With PBEsol+DMFT, we obtain for TiCsTe2(001) [C2/c] (11.8 Å film) a largest persistent d-electron local moment in the paramagnet of 1.304 Bohr magnetons and a largest unscreened (instantaneous) d-shell local moment of 1.866 Bohr magnetons.

Calculations on Na4KI5(100) [Immm] (9.2 Å film) with HSE12 yield an electron affinity of 1.9 eV.

Calculations on Sr3Au4Cu2 [C2/m] with PET-OMat-S (machine-learned potential) yield a formation energy per atom of -0.6 eV/atom.

With MACE-MPA-0 (machine-learned potential), we obtain for ZrTa7C4 [P3m1] a formation energy per atom of -0.6 eV/atom.

Calculations on CuPbF4(010) [C2/m] (11.5 Å film) with LDA+U yield a net magnetization of 0.2 Bohr magnetons per atom.

Calculations on the (11-20) surface of MgHg3S3Se [R3m] (10.4 Å film) with WC yield an IP of 5.6 eV.

With HSE06 hybrid DFT, we obtain for Mo5W4(110) [I4/mmm] (20.0 Å film) (remark: doubtful: it includes the strain energy of another functional's geometry) a surface energy σ of 3.4 J/m².

With DFT-LDA, we obtain for AlZnMg3(001) [C2/m] (8.3 Å film) a mean density of states in a window of roughly ±0.2 eV centred on E_F of 0.388 states/eV per atom.

With mBEEF, we obtain for the point defect H_O in Bi2O2Te [I4/mmm] (25% H) (remark: doubtful: the average over energy may be far from the value at the Fermi level itself, and can even change the other way) a mean density of states in a window of roughly ±0.4 eV centred on E_F of 0.322 states/eV per atom.

Calculations on Ni2Mn(001) [I4_1/amd] (5.4 Å film) with HSEsol (remark: doubtful) yield an electron work function of 4.4 eV.

Calculations on the (100) surface of Nb2Fe [I4/mcm] (9.0 Å film) with HSE06 hybrid DFT yield a computed band gap of 0.0 eV.

Calculations on NiNbZrSi2(001) [C2/m] (8.2 Å film) with optB88-vdW yield a computed band gap of 0.0 eV.

Calculations on Pb2MgSe3(10-10) [P-3m1] (3.6 Å film) with SG4 (remark: doubtful: it includes the strain energy of another functional's geometry) yield a surface energy σ of 0.5 J/m².

Calculations on Zn substituting for In in K2InBiBr6 [R3] (1 in 4) with DFT (PBEsol) (remark: doubtful) yield a substitution energy E_sub of 0.9 eV.

With DFT-LDA, we obtain for NiNbB2 [Pnma] (remark: doubtful: the average over energy may be far from the value at the Fermi level itself, and can even change the other way) a mean density of states in a window of roughly ±0.4 eV centred on E_F of 0.392 states/eV per atom.

Calculations on the point defect Ru_Ir in Al3IrTi2 [P6_3/mmc] (1 in 6) with PET-OMat-S (machine-learned potential) yield a substitution energy E_sub of 0.9 eV.